Q: What does DFT-PBEsol give for monoclinic Y2BiSbS6 [Pm] (remark: doubtful)?
A: The static dielectric constant is 29.

Q: What does DFT-PBEsol give for monoclinic strontium titanium tin oxide (Sr4TiSnO8) [C2/m]?
A: The static dielectric constant is 26.

Q: What does r²SCAN+D4 give for orthorhombic NaH2N [Pmmn]?
A: The static dielectric constant is 17.

Task: estimate the DFT-PBEsol result for BiSbO3 [Pna21].
Answer: static dielectric constant 31